monoclinic InS$_{2}$SbSe [P2$_{1}$/m, No. 11] | r²SCAN+D3(BJ) | a-axis lattice constant: 6.324 angstrom | b-axis lattice constant: 5.334 angstrom | unit-cell parameter c: 7.899 angstrom | density: 4.791 g/cm³ | mean nearest-neighbor separation: 2.506 angstrom | angle between the a and c axes of the conventional cell: 98.91 °